Simulation summary

Ta5N6 in P63/mcm, No. 193 | r²SCAN | equilibrium crystal shape (ECS) elongation: 1 | flatness of the Wulff polyhedron: 1.02 | area-weighted mean surface energy from the Wulff construction: 2.18 J m⁻² | E_form (5 nm NP): -1.120 eV atom⁻¹ | equilibrium crystal shape (ECS) sphericity Ψ: 0.95
Sr3Pd4H11 in Fmm2, No. 42 | r²SCAN | shear modulus: 36 GPa | E-modulus: 93 GPa
TlNbTeO6 in Ima2, No. 46 | r²SCAN | shear modulus: 74 GPa | E-modulus: 181 GPa
Sc4ZrN4 in C2/m, No. 12, pair: Sc Zr | PET-MAD, in a cluster expansion on structures that the potential relaxed and DFT didn't | chemical ordering energy from a cluster expansion fitted to a machine-learning potential: 7 meV atom⁻¹
KTb3Cu8Si8 in P4/mmm, No. 123 | r²SCAN, with faces that a learned potential relaxed and DFT didn't | nanoparticle formation energy ΔEf at a size of 5 nm, using slab models relaxed only with a machine-learned interatomic potential: -0.283 eV atom⁻¹
Ca2Bi2O7 in Pnma, No. 62, (210) facet | r²SCAN (remark: may be polar) | surface energy γ: 0.99 J m⁻²
Ga3GeS4 in P3m1, No. 156 | r²SCAN | shear modulus: 8 GPa | E-modulus: 21 GPa
Sr2P2Se6 in P21/c, No. 14 | HSE06 | computed energy gap: 3.23 eV
Sr4GeSi3O8(OH)8 in C2, No. 5 | HSE06 | HSE06 minimum same-k energy spacing from the lowest conduction band to the next near the conduction band minimum (up to 5 eV): 1.69 eV
La3NTe in Cmcm | PBEsol | shear modulus: 33 GPa | E-modulus: 86 GPa
KU2Pt4 in Immm | r²SCAN | volume per atom: 23.1 Å^3/atom
Ba5Zr4O12 in I4/mmm, No. 139 | PBEsol | shear modulus: 68 GPa | E-modulus: 172 GPa
Li2LuBiTe4 in P2/m | r²SCAN+rVV10 | shear modulus: 22 GPa | E-modulus: 55 GPa
AgBe2AlTe4 in I-42m, interstitial H | the study of a defect (r²SCAN+rVV10, against HSE06's band edges) | ΔHf of the defect at EF = E_VBM + Eg/2 in its most favorable growth limit: 1.36 eV
Rb2Mg7Mo12O32 in R-3m, No. 166 | HSE06 | computed energy gap: 2.77 eV
Y3Si6N11 in P4bm, No. 100 | HSE06 | enthalpy of formation: -1.42 eV atom⁻¹
Ti(CO3)2 in P21/c | r²SCAN | magnetic moment per atom: 0.00 μ_B/atom
Mg3Ag in P63/mmc | r²SCAN | magnetic moment per atom: 0.00 μ_B/atom
Bi3V2Br4 in P-1 | r²SCAN+rVV10 | highest magnetic moment on any atom: 2.52 μB | magnetization: 0.00 T | energy gain of the FM state over the most stable alternative spin configuration: -52 meV per magnetic atom
MoB2 (molybdenum diboride) in P63/mmc, No. 194, slab: large | r²SCAN (remark: −1.09 eV and −1.05 eV on other faces) | DFT-r2SCAN NH3 adsorption energy: -1.26 eV
Sc8C3O6 in P-31m, No. 162 | HSE06 | computed smallest direct gap: 1.56 eV
Na3LiMo6Se8 in P-1, No. 2 | r²SCANh | magnetic moment per atom: 0.00 μ_B/atom
Ba3Ge4Te in Pnma, No. 62, neutral Te vacancy, Te-rich | r²SCAN+rVV10 | E_f: 4.13 eV
Hf2InN in P63/mmc, No. 194, (10-11) facet | r²SCAN | surface energy γ: 1.60 J m⁻²